Formula  Symmetry  System  Theory  Seebeck coefficient at 600 K (doping 1e+18 per cm³) [μV/K]  Seebeck coefficient at 600 K (doping 1e+19 per cm³) [μV/K]  Seebeck coefficient at 600 K (doping 1e+20 per cm³) [μV/K]  Seebeck coefficient at 600 K (doping 1e+21 per cm³) [μV/K]
La2Zr2O5Se2  I4/mmm  holes  HSE06 + SOC  527  329  140  55